PBEsol gives GeSi3 (Pmmn) (+3% biaxial (001) strain at constant perpendicular cell length) an energy difference ΔE with respect to the unstrained lattice of 22.20 meV/atom and a mean in-plane normal stress in the tension-positive convention of 5.394 GPa.
GFN1-xTB (tight binding) gives In6NP2As3 (P3m1) (+2% isotropic strain within the (0001) plane) an energy difference ΔE with respect to the unstrained lattice of 5.733 meV/atom and a mean in-plane normal stress in the tension-positive convention of 1.819 GPa.